Computed values

When Ba24Cr7O44(SO4) [#8] is calculated with DFT-r2SCAN, the average volume per atom is 20.1 Å³ per atom.

When Cu8CrSn3Se4S8 [Cm] is calculated with DFT-r2SCAN, the average volume per atom is 20.4 Å³ per atom.